{"formula": "CuIn2AsS2", "sg": "I-4m2, no. 119", "xc": "r2SCAN+rVV10", "formation energy [eV per atom]": -0.51}
{"formula": "BaCa2Al2Si2", "sg": "Immm, no. 71", "xc": "DFT (r2SCAN)", "formation energy [eV per atom]": -0.47}
{"formula": "AgMg2AlSe4", "sg": "I-42m, no. 121", "xc": "r2SCAN+rVV10", "formation energy [eV per atom]": -1.08}
{"formula": "Ca24Ru5ReO36", "sg": "P-3, no. 147", "xc": "DFT (r2SCAN)", "formation energy [eV per atom]": -2.70}
{"formula": "ordered ScSe0.8S0.2", "sg": "I4/m, no. 87", "xc": "r2SCAN+rVV10", "formation energy [eV per atom]": -1.90}
{"formula": "ScHf5N6", "sg": "C2/m, no. 12", "xc": "DFT (r2SCAN)", "formation energy [eV per atom]": -1.97}
{"formula": "Cs2Mn2C12O12·2H2O", "sg": "P2_1/c, no. 14", "xc": "DFT (r2SCAN)", "formation energy [eV per atom]": -1.11}
{"formula": "Sn(PO4)F", "sg": "Pnma, no. 62", "xc": "DFT (r2SCAN)", "formation energy [eV per atom]": -2.29}
{"formula": "MoSi15(CN2)8N16", "sg": "P1, no. 1", "xc": "DFT (r2SCAN)", "formation energy [eV per atom]": -0.70}
{"formula": "YPdPb", "sg": "F-43m, no. 216", "xc": "DFT (r2SCAN)", "formation energy [eV per atom]": -0.79}
{"formula": "Zn2TeSe", "sg": "R3m", "xc": "DFT (r2SCAN)", "formation energy [eV per atom]": -0.68}
{"formula": "Ba2LaBiO6", "sg": "C2/m", "xc": "r2SCAN+rVV10", "formation energy [eV per atom]": -2.67}
{"formula": "Hf3BN2", "sg": "Cmcm", "xc": "DFT (PBEsol)", "formation energy [eV per atom]": -1.52}
{"formula": "BaPb(BO3)2", "sg": "R-3", "xc": "DFT (r2SCAN)", "formation energy [eV per atom]": -2.32}
{"formula": "Rb16Hg7ZnF32", "sg": "Pmmm, no. 47", "xc": "r2SCAN0", "formation energy [eV per atom]": -2.48}
{"formula": "TiTaRe2", "sg": "Fm-3m, no. 225", "xc": "r2SCAN+rVV10", "formation energy [eV per atom]": -0.51}